r2SCAN + transition-state theory with a kT/h prefactor run on N vacancy near the interface of Si3N4 on the polar faces of Al0.25Ga0.75N, 0.8 Å into the Al0.25Ga0.75N from interface 2, the N face, (000-1), of Al0.25Ga0.75N against Si3N4, total charge +2, reaction: H in the N vacancy → the vacancy + H on a nearby anion (remark: one path at one site in one model; not checked against measurements) finished: log10 of the ZPE-corrected forward rate constant in s⁻¹ at 125 °C = -9.4, log10 of the ZPE-corrected forward rate constant in s⁻¹ at 400 °C = -0.1, base-10 logarithm of the reverse rate constant (s⁻¹) including zero-point energy at 125 °C = -26.5, base-10 logarithm of the reverse rate constant (s⁻¹) including zero-point energy at 400 °C = -10.1
RPBE at r2SCAN's lattice run on ZB gallium arsenide, arsenic-site sulfur paired with gallium-site copper, charge state -1, C_3v symmetry finished: d(S–Cu) at the defect (64-atom host supercell, 1 k-point) = 2.309 Å
DD-r2SCAN run on wurtzite GaN (space group P63mc), Fe on Ga's site next to Ge on Ga's site, net spin 5 μB at charge +1 and 4 μB at charge 0 finished: charge-state transition level (0/+1) referenced to the VBM = 2.54 eV, charge-state transition level (0/+1) under the CBM = 1.15 eV
r2SCAN+rVV10 run on a single Bi adatom at a B step (with a triangular microfacet) of Pd(111) (remark: this method missed its lab check on metal adatoms; the slab's magnetism may be an artefact) finished: adsorption energy at the step foot, relative to the free atom (negative = bound) = -4.976 eV
DFT-PBEsol run on diamond-cubic Ge (space group Fd-3m), N on Ge's site next to Sn on Ge's site, at the measured lattice, charge 0, C3v symmetry, local vibrational mode: the highest of 2 finished: harmonic mode frequency ω (64-site supercell, Brillouin zone sampled at one point) = 410 1/cm
HSE06 ΔSCF on r2SCAN+rVV10 geometries run on Si(100)-(2×1) with two Cl atoms per dimer, one at each end, O atom (bonded to 2 Si of the surface) of reacted SOCl2 (split into Cl2S (with no bond to the surface) and O (on Si)), coverage = 0.85/nm2 (remark: its lab check passed, but had no case like this; other products may be lower) finished: O 1s binding energy (referenced to the vacuum level of the adsorbate-free surface, calibrated to one measured line) = 536.99 eV
DD-PBE0 on HSE06 geometries run on cubic yttrium oxide (space group Ia-3, No. 206), yttrium-site zinc, charge -2, spin 1/2, on the Y site with 6 O at a mean 2.28 Å, about C1 symmetry, nucleus: Zn with 3 O at 2.00 to 2.07 Å, part of the defect and with the most spin (remark: this charge is never the stable one) finished: CQ(⁶⁷Zn) = 26.8 MHz, net unpaired spin inside the atomic Voronoi polyhedron = 0.343 electrons
LAK on r2SCAN geometries run on amorphous indium-zinc oxide (1:2 In:Zn), H atom (neighbours Zn at 1.68 Å (which has 3 O), In at 1.86 Å (4 O), Zn at 1.99 Å (4 O); nearest O at 2.46 and 2.50 Å) at an O vacancy holding two H (charge +2; as one H on metal and a hydroxyl; the missing O was bonded to 1 In and 3 Zn; nearest metals Zn at 1.7 Å, In at 1.9 Å, Zn at 2.2 Å, Zn at 2.7 Å and In at 3.3 Å) (remark: such values missed their lab check, which had only other elements; a learned potential made the glass; the sign means little, as η is near 1) finished: ²H quadrupolar coupling constant (C_Q) = 0.051 MHz, ηQ = 0.98
r2SCAN+rVV10 on rescaled r2SCAN geometries run on Ni2Si (dinickel silicide) (space group Pnma, No. 62), phosphorus at an interstitial site, most stable site, P takes a site of Si and pushes that atom out, P next to 9 Ni, host Ni/Si displaced off the lattice sites, P taken from PH3 with release of H2 (remark: not checked against measurements; the lowest interstitial has a host atom off its site, which may take a high barrier to reach; in the undisturbed crystal it would dissolve less, bind to vacancies more strongly and perhaps move faster) finished: heat of solution without zero-point correction = 3.17 eV, solution energy E_sol with r²SCAN ZPE = 3.00 eV
DFT-HSE06 run on Si2N2O (disilicon dinitride oxide) (space group Cmc21, No. 36), silicon-site phosphorus, μ_tot(q = 0) = 1 μB, μ_tot(q = -1) = 0 μB (remark: one charge is never the lowest (negative U); it has rearranged away from the named sites; such values missed their lab check) finished: reorganization energy in charge state 0, from the optimized geometry of charge state -1 = 2.56 eV, reorganization energy in charge state -1, from the optimized geometry of charge state 0 = 2.40 eV
r2SCAN+rVV10 with HSE06 band edges run on zinc-blende GaSb (space group F-43m), Be on Ga's site, in the growth that favours it most, with chemical potentials relative to the elements of 0 eV for Be and -0.42 eV for Ga (remark: an unsure finite-size correction; not checked against measurements) finished: defect formation energy at the valence band maximum (q = -1) = 0.40 eV, defect formation energy E^f for a mid-gap Fermi level = -0.04 eV
ωB97M-V//PBE0-D3(BJ) run on gas-phase reaction HfCl3(NHEt) → HfCl3(NH2) + C2H4 (remark: not checked against measurements) finished: Gibbs energy change on reaction at 500 K and 1 bar = -11 kJ/mol